First-principles data

compound & space group & system & theory & remark & result \\
\hline
Mg$_{4}$La$_{2}$PdAu & Amm2 & point defect $\mathrm{Pt_{Au}}$, 1 out of 4 & AM05 & - & electronic DOS in a window of about ±0.4 eV centered on the Fermi energy 0.616 states/eV per atom \\
Nb$_{2}$CuCS$_{2}$ & P3m1 & point defect $\mathrm{Ta_{Nb}}$ (3-fold site), 1 out of 8 & r2SCAN & - & electronic DOS in a window of about ±0.4 eV centered on the Fermi energy 0.259 states/eV per atom \\
LuCuAs$_{2}$ & P4/nmm & - & r²SCAN+rVV10 & - & electronic DOS in a window of about ±0.4 eV centered on the Fermi energy 0.223 states/eV per atom \\
CaMg$_{6}$Y$_{2}$ & P$\bar{3}$1m & - & r²SCAN+rVV10 & - & electronic DOS in a window of about ±0.4 eV centered on the Fermi energy 0.804 states/eV per atom \\
Ti3VAl2C2 & P-3m1 & P substituting for C (site 3 of 3), 25% P & WC & - & electronic DOS in a window of about ±0.4 eV centered on the Fermi energy 0.521 states/eV per atom \\
Sr3CaAg8Al8 & I4mm & - & HSE06 & - & electronic DOS in a window of about ±0.4 eV centered on the Fermi energy 0.439 states/eV per atom; energy of mixing ΔE$_{mix}$ (reference states: SrAg$_{2}$Al$_{2}$ and CaAg$_{2}$Al$_{2}$, both in space group P4/nmm) 0.243 meV atom⁻¹ \\
Hf$_{3}$Sn$_{2}$Se$_{5}$Te$_{5}$ & P1 & point defect $\mathrm{V_{Hf}}$ (q = 0) (site 3 of 3), calculated in a cell of 30 atoms & r²SCAN+rVV10 & doubtful: the cell, or its vacuum, may be too small for this result & electronic DOS in a window of about ±0.4 eV centered on the Fermi energy 0.319 states/eV per atom \\
CaRu$_{2}$P$_{2}$ & I4/mmm & point defect $\mathrm{Mg_{Ca}}$, 1 out of 5 & HSE06 & - & electronic DOS in a window of about ±0.4 eV centered on the Fermi energy 0.229 states/eV per atom \\